Simulation summary

low-density amorphous InGaZnO4 (4.75 g/cm³) with one O atom replaced by N, E_F = E_C, with ½N2 and ½O2 as reference states by HISS (remark: a learned potential made the glass; not checked against measurements, and a related check on crystals missed; a single hole may be bound too weakly) => standard deviation of the defect formation energy across sites (q = 0) 0.25 eV
O vacancy occupied by two H in amorphous In-Ga-Zn oxide with In:Ga:Zn = 5:1:6, E_F = E_C, with ½O2 and ½H2 as reference states by HSE06 (relaxed in HSE06) (remark: a learned potential made the glass; not checked against measurements) => standard deviation of the defect formation energy across sites (q = +2) 0.52 eV
V_O in a-In-Ga-O (In:Ga = 1:5), E_F at the CBM, referenced to ½O2 by HISS (remark: a learned potential made the glass; not checked against measurements) => standard deviation of the defect formation energy across sites (q = +2) 0.89 eV, standard deviation of the defect formation energy across sites (q = 0) 0.39 eV
O-site F in amorphous In-Zn mixed oxide ([In]:[Zn] = 2:1), E_F = E_C, with ½F2 and ½O2 as reference states by HISS (remark: a learned potential made the glass; not checked against measurements; some sites trap no further electrons) => standard deviation of the defect formation energy across sites (q = +1) 0.32 eV
interstitial F in amorphous In-Zn oxide (In:Zn = 1:2), Fermi level at the conduction band minimum, against ½F2 by HSE06 (relaxed in HSE06) (remark: a learned potential made the glass; not checked against measurements) => standard deviation of the defect formation energy across sites (q = -1) 0.24 eV
an O vacancy in amorphous In-Ga-Zn oxide (In:Ga:Zn = 10:1:1), Fermi level at the conduction band minimum, against ½O2 by r2SCAN meta-GGA (remark: a learned potential made the glass; not checked against measurements) => standard deviation of the defect formation energy across sites (q = +2) 0.62 eV
O-site F in amorphous Ga-Zn mixed oxide ([Ga]:[Zn] = 1:5), E_F = E_C, with ½F2 and ½O2 as reference states by HISS (remark: a learned potential made the glass; not checked against measurements) => standard deviation of the defect formation energy across sites (q = +1) 0.34 eV
substitutional fluorine impurity (F_O) in amorphous In-Ga-Zn-O of composition In:Ga:Zn = 1:1:2, E_F = E_C, with ½F2 and ½O2 as reference states by HSE06 hybrid DFT (remark: a learned potential made the glass; not checked against measurements) => standard deviation of the defect formation energy across sites (q = +1) 0.26 eV
O-site N in amorphous In-Ga mixed oxide ([In]:[Ga] = 1:1), E_F = E_C, with ½N2 and ½O2 as reference states by DD-PBE0 (remark: a learned potential made the glass; not checked against measurements, and a related check on crystals missed) => standard deviation of the defect formation energy across sites (q = +1) 0.60 eV, standard deviation of the defect formation energy across sites (q = -1) 0.34 eV
chlorine interstitial defect in a-In-Zn-O, In/Zn = 1/5, E_F at the CBM, referenced to ½Cl2 by HSE06 hybrid DFT (remark: a learned potential made the glass; not checked against measurements) => standard deviation of the defect formation energy across sites (q = -1) 0.34 eV
H at an O vacancy site in amorphous Ga Zn oxide with Ga and Zn in the atomic ratio 2:1, E_F = E_C, with ½O2 and ½H2 as reference states by DD-PBE0 (remark: a learned potential made the glass; not checked against measurements) => standard deviation of the defect formation energy across sites (q = +1) 0.48 eV
substitutional fluorine impurity (F_O) in amorphous In-Ga-Zn-O of composition In:Ga:Zn = 3:2:1, E_F = E_C, with ½F2 and ½O2 as reference states by r2SCAN meta-GGA (remark: a learned potential made the glass; not checked against measurements; some of its traps are shallow in r2SCAN, and may ionise in a larger cell) => standard deviation of the defect formation energy across sites (q = -1) 0.59 eV
O-site Cl in amorphous In-Ga mixed oxide ([In]:[Ga] = 3:1), E_F = E_C, with ½Cl2 and ½O2 as reference states by HSE06 hybrid DFT (remark: a learned potential made the glass; not checked against measurements; some sites trap no further electrons) => standard deviation of the defect formation energy across sites (q = +1) 0.37 eV
interstitial O in amorphous In-Ga-Zn oxide (In:Ga:Zn = 2:1:2), Fermi level at the conduction band minimum, against ½O2 by DD-PBE0 (remark: a learned potential made the glass; not checked against measurements, and a related check on crystals missed) => standard deviation of the defect formation energy across sites (q = 0) 0.21 eV, standard deviation of the defect formation energy across sites (q = -2) 0.35 eV
substitutional fluorine impurity (F_O) in amorphous In-Ga-Zn-O of composition In:Ga:Zn = 2:3:1, E_F = E_C, with ½F2 and ½O2 as reference states by r2SCAN meta-GGA (remark: a learned potential made the glass; not checked against measurements; some of its traps are shallow in r2SCAN, and may ionise in a larger cell) => standard deviation of the defect formation energy across sites (q = -1) 0.69 eV
oxygen vacancy in amorphous In–Ga–Zn–O (In:Ga:Zn = 1:3:2), E_F at the CBM, referenced to ½O2 by r2SCAN meta-GGA (remark: a learned potential made the glass; not checked against measurements) => standard deviation of the defect formation energy across sites (q = +2) 0.61 eV, standard deviation of the defect formation energy across sites (q = 0) 0.36 eV